formula  space group  case  functional  remark  result
CuRuTaMg  P4_222  -  optB86b-vdW  -  density of states within about 0.4 eV of the Fermi level 0.599 states/eV per atom
Co9AgCu2  P-1  -1.5% biaxial strain in the (001) plane  HSE  -  density of states within about 0.4 eV of the Fermi level 0.295 states/eV per atom; spin polarisation near the Fermi level -28.51 %; largest spin moment on one atom 2.207 μB; energy relative to the unstrained cell 3.305 meV/atom; mean in-plane stress, positive in tension -2.753 GPa
U2Ni3Al  P63/mmc  -  PBEsol+SOC  doubtful  density of states within about 0.4 eV of the Fermi level 1.879 states/eV per atom; largest spin moment on one atom 0.558 μB; largest orbital moment on one atom, in size 0.431 μB
Ba7Y3O2  Cmmm  on the lattice of Ba7In3O2  HSE  -  density of states within about 0.4 eV of the Fermi level 1.138 states/eV per atom